First-principles data

Task: estimate the WC result for MgZr$_{3}$ [P$\bar{6}$m2, no. 187].
Answer: cell volume per atom 22.5 A^3/atom

Q: What does r2SCAN+SOC give for Sc8CuRuRh2 [I4/mmm]?
A: The cell volume per atom is 19.9 A^3/atom.

Q: What does rVV10 give for WPt$_{2}$SSe$_{5}$ [P3m1, no. 156]?
A: The cell volume per atom is 21.8 A^3/atom.

Task: estimate the SevenNet-l3i5 (machine-learned potential) result for Cs2RbInF6 [Fm-3m].
Answer: cell volume per atom 22.4 A^3/atom